Calculated properties

- Sn2Ge2Te7Se (P1): HSE (remark: doubtful: it includes the strain energy of another functional's geometry) energy of mixing from SnGeSe4 and SnGeTe4 in the P-42c structure 8.536 meV/atom